KSbF6 [Fm-3m], (001) surface, 13.6 Å film | MACE-MPA-0 (machine-learned potential) | γ_surf 0.12 J/m2
MgTaRh₂(110) surface [P4/mmm, #123], 4.3 Å slab | HSE06 | vacuum work function 4.22 eV
CoVS₃ [P2₁/m, #11] | r2SCAN | mean atomic volume 15.1 Å³/atom
VMo₂B₂ [P4/mbm, #127] | HSE06 (remark: doubtful: it includes the strain energy of another functional's geometry) | formation energy -0.67 eV/atom